Calculations on PbSnTe$_{2}$ (space group R$\bar{3}$m, #166) with r²SCAN+rVV10 yield a calculated density of 7.32 g/cm3 and a cohesive energy of 3.28 eV atom⁻¹.

With r2SCAN, we obtain for K$_{7}$Th$_{6}$F$_{31}$ (space group R3, #146) a calculated density of 5.26 g/cm3, a decomposition energy (negative if stable) of -5 meV/atom and a cohesive energy of 5.64 eV atom⁻¹.